DFT results

transition-state theory on ωB97M-V//r²SCAN+rVV10 gives SiH4 adsorbed on H-terminated Si(110) (one H per top-layer Si atom) (1.25 nm² of surface per supercell) (remark: not checked against measurements) a log10 of the rate constant of molecular desorption in s⁻¹ (150 °C) of 12.4, a log10 of the rate constant of molecular desorption in s⁻¹ (250 °C) of 12.6, a log10 of the rate constant of molecular desorption in s⁻¹ (350 °C) of 12.8 and a log10 of the rate constant of molecular desorption in s⁻¹ (450 °C) of 12.8.